crystal & symmetry & case & functional & remark & result & measured \\
\hline
Mg2ZnCo2O5 & Imm2 & - & PBEsol+U & - & max. atomic spin moment ms 2.511 μ_B & - \\
Pb2SnSSe2 & P-3m1 & +1% biaxial strain in the (10-10) plane & BEEF-vdW & - & lowest ω_opt(Γ) (< 0 if imaginary) -45.90 cm^-1 & - \\
SrPd2Pt2Ag & Imm2 & - & GAM & - & formation energy -0.29 eV per atom & - \\
CoPtSe4 & P2/m & -1.5% uniaxial strain along [010] & HSE & - & mean density of states in a window of roughly ±0.2 eV centred on EF 0.241 states/eV per atom & - \\
Na2HgS2 & I4/mmm & - & PET-OMat-S (machine-learned potential) & - & formation energy -0.77 eV per atom & - \\
Cd5S3SeTe & R3m & - & r2SCANh+SOC & - & computed VBM–CBM gap 0.46 eV & - \\
LaSb2O4I & P4/mmm & - & GGA-PBEsol & - & elastic Debye temperature θD 306.7 K & - \\
Si3GeSn2 & I-4m2 & +2% biaxial strain in the (001) plane & r2SCANh & - & computed VBM–CBM gap 0.60 eV & - \\
Zn2SnSiAs4 & I-42m & -1.6% biaxial strain in the (001) plane & GGA-PBEsol & without LO-TO splitting & highest Γ-point phonon frequency 413 cm^-1 & - \\
Mo2S2SeTe & Cm & - & HSEsol & - & computed VBM–CBM gap 1.08 eV & - \\
Be4CdZn3Te8 & P3m1 & - & GGA-PBEsol & - & computed lowest direct band-gap energy E_dir 1.505 eV & - \\
BaZrAsPO8 & Cm & -0.8% biaxial strain in the (001) plane & HSE & - & computed lowest direct band-gap energy E_dir 6.022 eV & - \\
InSbS & P21/m & - & AM05 & - & me* 0.15 mₑ & - \\
ZnSn2C3N6 & C2/m & at 16 GPa & GGA-PBEsol & - & V/N 11.4 Å^3/atom & - \\
stibnite Sb2S3 & Pnma & - & rev-vdW-DF2 & doubtful: it includes the strain energy of another functional's geometry & formation energy -0.39 eV per atom & formation enthalpy = -36 kcal/mol, or -0.312 eV/atom (298 K) \\
BaIrZn3 & I4mm & - & HSE & - & formation energy -0.21 eV per atom & - \\
CaNiF6 & R-3 & +3% uniaxial strain along [1-100] & GGA-PBEsol & - & V/N 13.3 Å^3/atom & - \\
TiRh2Cu & P4/mmm & - & PET-OMat-S (machine-learned potential) & - & B0 191 GPa & - \\
WPd4 & I4/m & - & vdW-DF-C09 & - & mean density of states in a window of roughly ±0.2 eV centred on EF 0.747 states/eV per atom & - \\
2H-gallium phosphide & - & - & PET-OMAD-S (machine-learned potential) & - & formation energy -0.40 eV per atom & GaP (F-43m): formation enthalpy = -103.8 kJ/mol, or -0.5379 eV/atom (from red phosphorus) \\
LiZrIrSn & F-43m & - & PBEsol+SOC & - & computed VBM–CBM gap 1.48 eV & - \\
GaSH & P-6m2 & - & HSE & - & mean density of states in a window of roughly ±0.2 eV centred on EF 0.181 states/eV per atom; mean Fermi speed 9.948 10⁵ m/s & - \\
TaNb5N3 & Cm & - & r²SCAN & - & lattice parameter a 5.303 Å; b-axis lattice constant 9.168 Å; c-axis length 4.975 Å; theoretical density 9.441 g/cc; average nearest-neighbor distance ⟨dNN⟩ 2.153 Å; conventional unit cell angle β 90.14 ° & - \\
Ta3AlC2 & P63/mmc & +1% uniaxial strain along [0001] & r²SCAN & - & mean density of states in a window of roughly ±0.4 eV centred on EF 0.164 states/eV per atom; E_strained − E_unstrained 1.359 meV atom⁻¹; tension-positive uniaxial stress 3.384 GPa & - \\